First-principles data

formula & symmetry & functional & volume [Å³ per atom] \\
\hline
orthorhombic Cu1 K2 Sb1 & #63 & r²SCAN+rVV10 & 31.8 \\